compound & symmetry & method & result \\
\hline
Au2Pd4Ni & Cmmm & r²SCAN & states at the Fermi level per eV per atom of its element (Ni 3d) 0.93; states at the Fermi level per eV per atom of its element (Pd 4d) 0.58; states at the Fermi level per eV per atom of its element (Au 5d) 0.097 \\
PtSrGe2 & R-3m & r²SCAN & states at the Fermi level per eV per atom of its element (Sr 4d) 0.29; states at the Fermi level per eV per atom of its element (Pt 5d) 0.16; states at the Fermi level per eV per atom of its element (Ge 4s) 0.036; states at the Fermi level per eV per atom of its element (Ge 4p) 0.30 \\